Simulation summary

| Formula | Symmetry | Theory | Mixing energy relative to GeSi2N4 and ZrSi2N4 in the Cc structure [meV/atom] |
|---|---|---|---|
| ZrGeSi4N8 | P1, no. 1 | PBE | 72.03 |